Li2O2Pd (Immm, no. 71); r2SCAN meta-GGA; electron Frohlich coupling: 1.52; electron polaron binding: 111 meV; electron polaron mass: 1.4 m_e; mean longitudinal polar phonon: 72 meV
hafnium pentatelluride (Cmcm, no. 63), at a temperature of 300 K; r2SCAN+rVV10; cubic forces at classical thermal displacements percent of harmonic: 19; four phonon percent of heat carrying phonons scattering: 10; tunnelling percent of conductivity: 3
double perovskite Ba2O6RuTm, at a temperature of 300 K; r2SCAN meta-GGA; frequency below which heat is carried in 100 nm grains (50%): 126 cm-1; frequency below which heat is carried in 100 nm grains (90%): 220 cm-1
GdKS2 (R-3m, no. 166), at a temperature of 300 K; r2SCAN+rVV10; cubic forces at classical thermal displacements percent of harmonic: 19; four phonon percent of heat carrying phonons scattering: 7; tunnelling percent of conductivity: 1
Ga4O7Sn (Pmn2_1, no. 31), mobile electrons; HSE06 + spin-orbit coupling; highest power factor over relaxation time (300 K): 3.7 ×10¹⁰ W/(m K² s); highest power factor over relaxation time (600 K): 9.4 ×10¹⁰ W/(m K² s); highest power factor over relaxation time (900 K): 16 ×10¹⁰ W/(m K² s)
CuKS4Y2 (Cmcm, no. 63), at a temperature of 600 K; r2SCAN meta-GGA; median free path (heat carriers): 16 nm; median speed (heat carriers): 2.5 km/s; median lifetime (heat carriers): 5.5 ps
BaZn2Sn2 (P4/nmm); r2SCAN meta-GGA; highest phonon energy: 23 meV
Co3TeO8 (R-3m); r2SCAN+U+rVV10 (remark: without LO-TO splitting); highest zone-center phonon frequency: 670 cm⁻¹
BaMgO6SrTe (F-43m, no. 216), at a temperature of 300 K; r2SCAN meta-GGA; lattice thermal conductivity: 2.4 W/(m K); isotopically pure lattice thermal conductivity: 2.4 W/(m K); lattice thermal conductivity in 100 nm grains: 2.2 W/(m K); lattice thermal diffusivity: 0.95 mm²/s; isochoric heat capacity: 2.53 MJ/(m³ K); heat capacity weighted anharmonic linewidth percent of frequency: 3.3
phosphenic fluoride (P2_12_12_1, no. 19); r2SCAN+rVV10 and r2SCAN; strongest infrared line: 971 cm-1; strongest infrared line's intensity: 516 km/mol; total infrared intensity: 2323 km/mol; highest polar longitudinal frequency: 1428 cm-1
Ba3CrSn2O9 (C2/m); r2SCAN+U; nearest neighbours (Cr–O): 1.93 Å; nearest neighbours (Sn–O): 2.05 Å; nearest neighbours (Ba–O): 2.80 Å
B3Ca4LiN6 (Im-3m, no. 229); r2SCAN meta-GGA; rms displacement along one axis at 298 K (Li): 0.118 Å; rms displacement along one axis at 298 K (Ca): 0.085 Å; rms displacement along one axis at 298 K (B): 0.081 Å; rms displacement along one axis at 298 K (N): 0.093 Å
indium monosulfide (Pnnm, no. 58), at a temperature of 300 K; r2SCAN meta-GGA; median free path (heat carriers): 97 nm; median speed (heat carriers): 1.9 km/s; median lifetime (heat carriers): 46 ps
MgMo2O5 (Cmcm, no. 63); r2SCAN+U; rms displacement along one axis at 298 K (Mg): 0.077 Å; rms displacement along one axis at 298 K (Mo): 0.060 Å; rms displacement along one axis at 298 K (O): 0.087 Å
cubic perovskite CsCdBr3 (Pm-3m); r2SCAN and r2SCAN+rVV10; highest polar longitudinal frequency: 192 cm-1
FeGaRuTa (F-43m, no. 216); r2SCAN meta-GGA; largest shear thickness coupling k2: 0.1 %; largest clamped film e31f: 0.33 C/m²; largest harvesting figure: 0.23 GPa